DFT results

Crystal & Space group & System & Theory & Surface energy per unit area [J/m2] \\
\hline
K2CdGeSe4(100) surface & I-4 & d_slab = 7.5 Å & DFT-PBEsol & 0.22 \\
Ti3Pd2(110) surface & P4/mmm & d_slab = 4.0 Å & DFT-PBEsol & 1.99 \\